Calculated properties

TiNH (F-43m)
functional: HSE12
theoretical lowest direct bandgap: 1.745 eV

RuIr2 (Cmcm)
functional: r²SCAN
volume per atom: 14.0 Å³ per atom

NbMo (Cmmm)
functional: PET-OMAD-S (machine-learned potential)
bulk modulus B_0: 202 GPa

Cu2NiCo (P4/mmm)
functional: HSE
lowest zone-center optical phonon frequency (negative if imaginary): 148.1 cm-1

ordered Mg0.25Cd0.5Hg0.25Se0.25Te0.75 (Cm)
functional: WC
theoretical electronic band gap: 0.33 eV

BaLa2YRu (P4/mmm)
functional: MACE-MPA-0 (machine-learned potential)
remark: without LO-TO splitting
ω_max(Γ): 145 cm-1

Ta3Al2 (P4/mbm)
functional: PET-MAD-S 1.6 (machine-learned potential)
bulk modulus B_0: 170 GPa

NbRuPd (P63/mmc)
functional: MS-PBEl
density of electronic states g(E) within roughly 0.2 eV on either side of the Fermi level: 0.618 states/eV per atom

LiLuRuH6 (F-43m)
functional: GGA-PBEsol
electron effective mass m*: 0.63 m0

Sr2CoAuC (P4/mmm)
functional: HSE
lowest zone-center optical phonon frequency (negative if imaginary): 37.91 cm-1

Zn3PdAg (C2/c), at a pressure of 7.5 GPa
functional: rev-vdW-DF2
density of electronic states g(E) within roughly 0.2 eV on either side of the Fermi level: 0.274 states/eV per atom

BaLaCuSe3 (Cmcm)
functional: HSE
lowest zone-center optical phonon frequency (negative if imaginary): 43.70 cm-1